Compound & Space group & System & Theory & Remark & Substitutional energy [eV] \\
\hline
Pd9Sn2Bi & P4/mmm & Zn substituting for Sn, 1 in 4 & r2SCAN+SOC & doubtful: it includes the strain energy of another functional's geometry & 0.4 \\